## monoclinic HfO2 [P21/c]
RPBE results
remark: doubtful: it includes the strain energy of another functional's geometry
energy difference ΔE with respect to the fluorite structure: -93.48 meV atom⁻¹

## ZrO$_2$ (zirconium(IV) oxide) [Pca2$_1$, #29]
SevenNet-0 (machine-learned potential) results
energy difference ΔE with respect to the fluorite structure: -43.09 meV atom⁻¹